{"formula": "Sn6H16O4P2", "sg": "P-1", "case": "(100) in-plane biaxial strain of +0.75%", "xc": "HSE06+D3", "d_max from Sn to its first coordination shell [angstrom]": 1.713, "strain along the (100) plane normal [%]": -1.057}
{"formula": "PbSnS2", "sg": "Amm2", "xc": "r2SCAN+rVV10", "d_max from Sn to its first coordination shell [angstrom]": 2.523}
{"formula": "Pb2CSn", "sg": "Ama2", "case": "(001) in-plane biaxial strain of +1%", "xc": "r²SCAN", "d_max from Sn to its first coordination shell [angstrom]": 2.143, "strain along the (001) plane normal [%]": -0.328}
{"formula": "HfSn2S5Se", "sg": "Cm", "case": "external pressure of 0.5 GPa", "xc": "r2SCAN+rVV10", "d_max from Sn to its first coordination shell [angstrom]": 2.669, "relative change in volume ΔV/V_0 [%]": -1.751}